First-principles data

[DFT (r2SCAN)] PtAlO4 (I41md), at 300 K: phonon frequency below which 50% of the heat is carried = 85 cm⁻¹, phonon frequency below which 90% of the heat is carried = 187 cm⁻¹
[DFT (r2SCAN)] hexagonal Sr7H12Br2 (P-6), at 300 K: median mean free path of heat carriers = 28 nm, median group velocity of heat-carrying phonons = 2.2 km s⁻¹, thermal-conductivity-weighted median phonon lifetime = 13 ps
[DFT (r2SCAN)] tetragonal CaMg2SbN (P4/mmm) (remark: without LO-TO splitting): top zone-centre optical mode = 408 cm⁻¹
[hybrid DFT (HSE06)] cubic HoNiBi (F-43m), negative charge carriers (e⁻): Seebeck coefficient S at T = 900 K and doping concentration 1e+18 cm⁻³ = 31 μV K⁻¹, Seebeck coefficient S at T = 900 K and doping concentration 1e+19 cm⁻³ = -29 μV K⁻¹, Seebeck coefficient S at T = 900 K and doping concentration 1e+20 cm⁻³ = -250 μV K⁻¹, Seebeck coefficient S at T = 900 K and doping concentration 1e+21 cm⁻³ = -118 μV K⁻¹
[DFT (r2SCAN)] tetragonal ordered BeTe0.5Se0.5 (I-42d): Frohlich coupling strength for holes = 0.387, E_bind of the hole polaron = 25 meV, effective LO phonon energy ħω_LO = 65 meV
[r²SCAN with spin–orbit coupling] monoclinic CaHfSiO5 (C2/c), negative charge carriers (e⁻): (PF/τ)_max (300 K, abs(S) ≥ 100 μV/K) = 4.4 ×10¹⁰ W/(m K² s)
[r²SCAN+U] Ca2Mn3O8 (C2/m), at 300 K: phonon frequency below which 50% of the heat is carried = 91 cm⁻¹, phonon frequency below which 90% of the heat is carried = 218 cm⁻¹
[DFT (r2SCAN)] orthorhombic Ba3BP3O12 (Ibca), at 300 K: ω at 50% κph accumulation (100 nm grains) = 50 cm⁻¹, ω at 90% κph accumulation (100 nm grains) = 445 cm⁻¹
[r²SCAN+U+rVV10] orthorhombic Cs2CoCl4 (Pnma): √⟨u²⟩ per Cartesian component for Cs at 0 K = 0.053 angstrom, √⟨u²⟩ per Cartesian component for Co at 0 K = 0.052 angstrom, √⟨u²⟩ per Cartesian component for Cl at 0 K = 0.072 angstrom
[DFT (r2SCAN)] orthorhombic BaSrSiO4 (P2_12_12_1): static dielectric constant ε0 = 13
[hybrid DFT (HSE06)] trigonal Li3PrBi2 (P-3m1): intrinsic carrier concentration at room temperature = 1.2e+19 cm^-3, intrinsic carrier concentration at 600 K = 2.8e+19 cm^-3, intrinsic carrier concentration at 900 K = 5.2e+19 cm^-3
[r²SCAN+U] monoclinic Co(BF4)F (C2/c): average on-site harmonic force constant for cobalt = 212 N/m, average on-site harmonic force constant for boron = 585 N/m, average on-site harmonic force constant for fluorine = 208 N/m